Simulation summary

Calculations on a Tc-on-Sn substitution in rutile SnO₂ (charge +1, spin 1, about C2h symmetry, nucleus: Sn with 6 O at 2.05 to 2.14 Å, 3.73 Å from the atom with the most spin, mean of 4 alike) with r2SCAN on HSE06 geometries (remark: the isotropic part lacks core polarization) yield an isotropic ¹¹⁹Sn hyperfine coupling a of -54.9 MHz and an axial ¹¹⁹Sn hyperfine coupling b (A∥ = a + 2b) of -2.97 MHz.